First-principles data

* Mg6LuNaS8 (R-3m, no. 166): HSE06 total magnetic moment per atom 0.00 μB/atom
* NbKO2F2 (Pbcm, no. 57): r2SCANh total magnetic moment per atom 0.00 μB/atom